Simulation summary

We ran HISS on V_O in low-density a-InGaZnO4 (4.75 g/cm³) (168-atom sample no. 8, Fermi level at the conduction band minimum, against ½O2) (remark: a learned potential made the glass; not checked against measurements) and found that its formation energy at the most stable site in charge state 0 is 2.78 eV.
We ran HSE06 (relaxed in HSE06) on a-In-Zn-O (In:Zn = 2:1) containing an O_i defect (at a site where it rests at charge 0 as a peroxide ion, with O bonded to Zn at 2.08 Å, In at 2.18 Å, In at 2.44 Å, and O bonded to In at 2.26 Å, In at 2.27 Å) (remark: a learned potential made the glass; not checked against measurements, and a related check on crystals missed; the RPA puts such levels lower in energy; one site in one model; includes a lasting rearrangement of the glass) and found that its charge-state transition level (0/2−) under the CBM is 0.83 eV.
We ran r²SCAN-D4//ωB97X-D3(BJ) on the gas-phase dissociative ionization e⁻ + SbOBr3 → SbOBr2⁺ (rearranged) + Br + 2 e⁻ (remark: not checked against measurements) and found that its thermochemical threshold Eth(0 K) is 11.05 eV.
When the gas-phase oxidative addition Ru(CH3)Cp(CO) + SiH4 → RuH(SiH3)(CH3)Cp(CO) is calculated with PW6B95-D3(BJ)//ωB97X-D3(BJ) (remark: the same calculation in ωB97M-V missed its lab check on transition metals' reaction enthalpies; the bond is only partly broken in the product), the ΔrH(298 K) is -141.5 kJ mol⁻¹.
We ran r²SCAN+rVV10 on the etch step *Al + *Br → AlBr(g) (the Al is an adatom, and takes Br from the terrace) on NiAl(110) with a terrace Br coverage of 1.1 nm⁻² (0.92 nm² cell) (remark: not checked against measurements) and found that its ΔE_rxn (to separated products) is 1.89 eV, its reaction energy excluding product desorption is -1.00 eV and its product desorption energy is 2.88 eV.
When an adlayer of atomic Si on Si-terminated CoSi2(111) (1.12 nm² cell) is calculated with r²SCAN+rVV10//rev-vdW-DF2 (remark: not checked against measurements; at best metastable in rev-vdW-DF2; lies above a mixture of thinner and denser layers in rev-vdW-DF2), the average formation energy per adsorbate at a coverage of 17.0 nm⁻², relative to gas-phase SiH4 and H2 is -0.17 eV and the average formation energy per adsorbate at a coverage of 18.8 nm⁻², relative to gas-phase SiH4 and H2 is 0.07 eV.
We ran r²SCAN-D4/SMD//B3LYP-D4 on the aqueous cleavage of the Si-O bond of Si(OH)3-OH by acetic acid (3 further explicit waters, etchant at 1 mol/L, associative path) (remark: this method missed its lab check) and found that its effective activation Gibbs energy at 25 °C (maximum rise above the lowest preceding minimum, reactants included) is 60.7 kJ mol⁻¹ and its log10 of the Eyring rate constant per bond (s⁻¹) at 25 °C and 1 M etchant is 2.2.
When D022-TiGa3 is calculated with LAK (remark: not checked against measurements), the a-axis ρ₀λ figure of merit in the constant-mean-free-path approximation is 14.0 ×10⁻¹⁶ Ω m², the ρ₀λ product along c (constant mean free path approximation) is 15.2 ×10⁻¹⁶ Ω m² and the direction-averaged ρ₀λ product (constant mean free path approximation) is 14.4 ×10⁻¹⁶ Ω m².
When H2 adsorbed on a full inhibitor layer of acetylacetone (enol) (bound by Hacac + OH* → C5H7O2* + H2O; 2.8 per nm²) on Cu2O(100) surface bearing 5.6 bridging OH groups per nm², representing the native oxide of copper (1.43 nm² cell) is calculated with HSE06-D3(BJ)//r²SCAN+rVV10 (remark: r2SCAN+rVV10 missed its lab check on layers' densities and losses), the energy of molecular adsorption, with negative values meaning bound is -0.06 eV.
When a free pair of neutral xenon and lutetium atoms (lowest electronic state found, relative to the separate atoms) is calculated with scalar-relativistic LDA (remark: not checked against measurements), the interatomic potential at 0.4 Å is 8284.7 eV, the interatomic potential at 0.45 Å is 5696.3 eV, the interatomic potential at 0.5 Å is 4045.9 eV, the interatomic potential at 0.6 Å is 2194.6 eV, the interatomic potential at 0.7 Å is 1249.1 eV and the interatomic potential at 0.8 Å is 737.6 eV.
We ran HSE06-D3//r²SCAN+rVV10 on NF3 on H-terminated Si0.5Ge0.5(100)-(2×1), with one H per dimer atom (coverage 0.82 per nm², reacted: split into NF2 (on Ge) and F (on Si), 1 F-N bond opened) (remark: not checked against measurements; one random arrangement of the alloy; other products may be lower) and found that its reactive adsorption energy E_ads vs. gas-phase adsorbate (more negative = stronger binding) is -2.76 eV.
We ran DD-PBE0 on HSE06 geometries on the B_{Si}-V_{N} associate in β-Si3N4 [P6_3/m, no. 176] (charge +1, spin 1/2, on the N site with 3 Si at a mean 1.73 Å, about Cs symmetry, nucleus: Si with 4 N at 1.72 to 1.75 Å, 2.98 Å from the atom with the most spin, mean of 2 alike) (remark: this charge is never the stable one; the isotropic part lacks core polarization) and found that its isotropic HFCC of ²⁹Si is -7.63 MHz and its axial spin-dipolar term b of the ²⁹Si A-tensor (A∥ = a_iso + 2b) is -0.49 MHz.
When SiO2 [P3_121, no. 152] (α-quartz structure, in tension along [10-11], other stresses relaxed) is calculated with r2SCAN meta-GGA (remark: the indices depend on the axes' setting, which may be turned 180° about c from the usual one), the relative change in volume ΔV/V0 under 12.5% tensile strain is 5.1 %, the relative change in volume ΔV/V0 under 15% tensile strain is 5.5 %, the relative change in volume ΔV/V0 under 17.5% tensile strain is 6.0 %, the relative change in volume ΔV/V0 under 20% tensile strain is 6.8 %, the relative change in volume ΔV/V0 under 22.5% tensile strain is 7.5 % and the relative change in volume ΔV/V0 under 25% tensile strain is 8.4 %.
We ran ωB97M-V without VV10//ωB97X-D3(BJ) on gaseous TiCl2(OMe)2 (name: dichlorodimethoxotitanium) (remark: not checked against measurements) and found that its mean static electronic polarizability ⟨α⟩ is 15.3 Å3.
We ran ωB97M-V//ωB97X-D3(BJ) on the gas-phase reaction ZrI2⁻ → ZrI + I⁻ (remark: not checked against measurements; a ground state's spin is unsure) and found that its dissociation energy (T = 0 K) is 2.63 eV.
We ran PBE0-D3(BJ) on r²SCAN+rVV10 geometries on the reaction Si-C + H2 → Si-H + H-C of one molecule with one Si-C bond in amorphous Si40C44H60 (SiC:H, [H] = 42 at.%) (at one 2.1 Å bond picked for a low product, with the attacked Si bonded to 4 C, and the leaving C to 4 Si at angles of 98°, 109° and 128° to the bond) (remark: not checked against measurements; the glass is a bond-switching model) and found that its energy of the pre-reaction complex relative to the gas-phase molecule and the bare glass is 0.77 eV.
We ran scalar-relativistic Hartree-Fock on a free pair of neutral tin and mercury atoms (lowest electronic state found, relative to the separate atoms) (remark: not checked against measurements) and found that its interatomic potential at 0.4 Å is 8690.0 eV, its interatomic potential at 0.45 Å is 6072.7 eV, its interatomic potential at 0.5 Å is 4396.9 eV, its interatomic potential at 0.6 Å is 2475.3 eV, its interatomic potential at 0.7 Å is 1438.3 eV and its interatomic potential at 0.8 Å is 859.2 eV.
When a vacancy on O's site in bixbyite In2O3 [Ia-3] (neutral) is calculated with r²SCAN + T-matrix and Boltzmann transport (remark: this method missed its lab check; a lower structure may have been missed; this charge state may not be the stable one), the n_defect for a 10% reduction in κL at 300 K is 1.8e+19 cm^-3 and the n_defect for a 50% reduction in κL at 300 K is 5e+20 cm^-3.
We ran LAK with a full core hole on r²SCAN geometries on an O atom (neighbours Zn at 2.05 Å (which has 4 O), In at 2.07 Å (6 O), In at 2.12 Å (6 O)) in amorphous In-Ga-Zn oxide (In:Ga:Zn = 4:1:1) (defect-free, quenched sample 4, 1 eV broadening, energy scale calibrated to ZnO's measured peak) (remark: such values missed their lab check; a learned potential made the glass) and found that its leading-edge position of the O K-edge XAS at σ_abs = 0.25 Mb is 531.44 eV, its O K-edge XAS intensity-weighted average energy (IWAE, 528–548 eV) is 538.11 eV, its 1st peak energy in O K-XANES (of 3 peaks) is 533.1 eV, its photon energy of O K-edge absorption peak 2 of 3 is 538.1 eV and its O K-edge XAS peak energy E_peak (3rd of 3) is 542.0 eV.
We ran r²SCAN+rVV10 on ethanethiol adsorbed on clean RuO2(110) (coverage 0.85 per nm², intact) (remark: this method missed its lab check; the slab's magnetism is unchecked; the slab's magnetism is probably much exaggerated; at best metastable, as a reacted form is lower in r2SCAN+rVV10) and found that its E_ads (negative for stable adsorption) is -1.95 eV.
We ran r²SCAN+rVV10 on the ligand transfer F* + NbCl5 → Cl* + NbFCl4, which hands Cl to a top Hf atom (originally bonded to 5 F and 3 O) on F-terminated m-HfO2(-111) (18.3 F nm⁻²) (1.31 nm² cell) (remark: not checked against measurements; the product has a lower form; the starting site has a lower form; the surface is metastable, as it has a lower form) and found that its reaction energy from the separated reactants to the separated products is 0.65 eV and its product desorption energy is 1.54 eV.
When the etch step (*C)3SiH + HF(g) → (*C)3SiF + H2(g) (HF replacing H) on 4H-SiC(0001), with one H on each top Si atom (0.98 nm² cell) is calculated with r²SCAN+rVV10 (remark: on the hexagonally stacked one of this polytype's two terraces), the Si-F distance at the transition state (a bond that the reaction forms) is 2.09 Å, the H-H distance at the transition state (a bond that the reaction forms) is 0.91 Å, the scissile F–H bond length in the transition structure is 1.24 Å, the scissile Si–H bond length in the transition structure is 1.74 Å and the TS imaginary frequency (lower bound) is 866 1/cm.
When the reaction [C8H17S]* + Mo(CO)6 → [C8H17S]Mo(CO)5* + CO at a full inhibitor layer of 1-octanethiol (bound by OctSH + OH* → C8H17S* + H2O; 4.5 per nm²) on amorphous Al2O3 surface with an OH density of 7.2 nm⁻² (1.11 nm² cell) is calculated with ωB97M-V//r²SCAN+rVV10 (remark: not checked against measurements; one patch of a glass that a learned potential made; the slab has a lower form), the reaction energy to the adsorbed products, relative to the separated reactants is 1.87 eV.
When H migration at Ir(111) (toward the bulk) (1.7 H atoms/nm², from its most stable site up to 2.15 Å deep to that 2.15 to 4.3 Å deep) is calculated with RPBE on rescaled rev-vdW-DF2 geometries, the overall energy barrier without zero-point correction is 0.33 eV.